Computed values

Crystal	System	Method	Remark	Shift in adsorption energy vs. the clean surface (positive if weaker) [eV]
atomic I adsorbed on Ru(0001) precovered with 3.1 Me-amd per nm²	1.59 nm² cell, Me-amd: N,N'-dimethylacetamidinate	r2SCAN+rVV10//rev-vdW-DF2	the same calculation in rev-vdW-DF2 missed its lab check on clean surfaces; the clean surface's cell may differ in width	0.49